Computed values

According to anisotropic Eliashberg theory in r²SCAN, cubic Li2 Mg1 Pb1 [Fm$\bar{3}$m, No. 225] has a T$_{c}$ (anisotropic Eliashberg, r2SCAN) of 0.3 K.
According to anisotropic Eliashberg theory in r²SCAN, monoclinic YCH [C2/m, No. 12] has a T$_{c}$ (anisotropic Eliashberg, r2SCAN) of 1.9 K.
At the anisotropic Eliashberg theory in r²SCAN level, trigonal Ac3 Ir1 [P$\bar{3}$m1, No. 164] shows a T$_{c}$ (anisotropic Eliashberg, r2SCAN) of 2.1 K.
According to anisotropic Eliashberg theory in r²SCAN, hexagonal B2 La1 Rh3 [P6/mmm, No. 191] has a T$_{c}$ (anisotropic Eliashberg, r2SCAN) of 7.6 K. As measured, it has a superconducting temperature of 2.82 K (CaCu5 type).
At the anisotropic Eliashberg theory in r²SCAN level, NaCl-type TbS shows a T$_{c}$ (anisotropic Eliashberg, r2SCAN) of 3.7 K.
At the anisotropic Eliashberg theory in r²SCAN level, tetragonal C1 Ca2 [P4/mmm, No. 123] shows a T$_{c}$ (anisotropic Eliashberg, r2SCAN) of 0.0 K.
According to anisotropic Eliashberg theory in r²SCAN, rhombohedral C2 Ta1 Zr1 [R$\bar{3}$m, No. 166] has a T$_{c}$ (anisotropic Eliashberg, r2SCAN) of 4.4 K.
At the anisotropic Eliashberg theory in r²SCAN level, NbZnAl2 [P4/mmm] shows a T$_{c}$ (anisotropic Eliashberg, r2SCAN) of 0.9 K.
According to anisotropic Eliashberg theory in r²SCAN, hexagonal Hf6 Ru1 Sb2 [P$\bar{6}$2m, No. 189] has a T$_{c}$ (anisotropic Eliashberg, r2SCAN) of 3.1 K.
According to anisotropic Eliashberg theory in r²SCAN, tetragonal Al3 Sc1 [I4/mmm, No. 139] has a T$_{c}$ (anisotropic Eliashberg, r2SCAN) of 0.0 K.
According to anisotropic Eliashberg theory in r²SCAN, Tl2Bi [P-62m] has a T$_{c}$ (anisotropic Eliashberg, r2SCAN) of 2.9 K.
According to anisotropic Eliashberg theory in r²SCAN, hexagonal Al1 Si3 Y2 [P6/mmm, No. 191] has a T$_{c}$ (anisotropic Eliashberg, r2SCAN) of 4.7 K.